## Sr2CaSnTe4 (space group No. 10), neutral vacant strontium site (Va_Sr) (site 1 of 2), 32-atom cell
r2SCAN results
net spin moment of the cell: 0.010 μB
largest spin moment on one atom: 0.045 μB

## Co3Al (space group No. 225), copper incorporated on the cobalt sublattice (Cu_Co) (next to 4 Al and 4 Co), 1 in 24
HSE06 results
density of states within about 0.4 eV of the Fermi level: 0.364 states/eV per atom
spin polarisation near the Fermi level: -39.72 %
net spin moment of the cell: 40.66 μB
largest spin moment on one atom: 2.331 μB

## Pb3CdSSe3 (space group No. 8)
HLE16 results
mean electron effective mass: 0.27 electron masses

## ordered In0.5Ga0.5Se0.875Te0.125 (space group No. 6), neutral oxygen interstitial (O_i), 32-atom cell
r2SCAN+D3(BJ) results
largest shift of a host atom: 0.616 Å

## ScIn3Cr2O12 (space group No. 38)
evGW0@PBEsol results
median energy of the optical transitions: 8.191 eV

## Nb3Se2 (space group No. 139), freestanding sheet, 2 layers
r2SCAN+D3(BJ) results
density of states within about 0.2 eV of the Fermi level: 0.355 states/eV per atom

## ordered Ba0.5Ca1.5WO3F4 (space group No. 1)
PET-OMAD-S (machine-learned potential) results
shear modulus (Hill average): 15.40 GPa
Young's modulus (Hill average): 41.25 GPa
highest zone-centre vibration of the computed cell: 953.9 cm⁻¹
Poisson's ratio (Hill average): 0.339
longitudinal speed of sound in a polycrystal: 3.529 km/s
transverse speed of sound in a polycrystal: 1.741 km/s

## YNiCuSi2(100) surface (space group No. 119), 5.9 Å film
HSE06 results
calculated band gap: 0.00 eV

## EuNiGe3(100) surface (space group No. 107), 4.3 Å film
r2SCAN results
spin polarisation near the Fermi level: 27.25 %
largest spin moment on one atom: 6.870 μB

## Nb4C5 (space group No. 87)
PET-OMat-S (machine-learned potential) results
elastic constant C44: 121.8 GPa
highest zone-centre vibration of the computed cell: 660.5 cm⁻¹
Poisson's ratio (Hill average): 0.240
longitudinal speed of sound in a polycrystal: 8.151 km/s
transverse speed of sound in a polycrystal: 4.768 km/s
elastic Debye temperature: 682.4 K

## Mg2Ge2Sb3As (space group C2)
mBEEF results
remark: doubtful: it includes the strain energy of another functional's geometry
energy of mixing from MgGeAs2 and MgGeSb2 in the I-42d structure: 12.18 meV/atom

## Sr3NiAg (space group No. 2), neutral boron interstitial (B_i), 30-atom cell, from the pure elements
PET-OMat-S (machine-learned potential) results
formation energy: 0.07 eV

## CaOBr (space group C2/m)
rVV10 results
formation energy: -2.25 eV per atom

## NaBeP(11-20) surface (space group No. 187), 9.1 Å film
r2SCAN results
ionization potential: 4.06 eV

## Ti2ZnN(001) surface (space group No. 63), 8.3 Å film
MS-B86bl results
work function: 3.66 eV

## K2SnSeTe (space group No. 11)
PBEsol results
formation energy: -0.82 eV per atom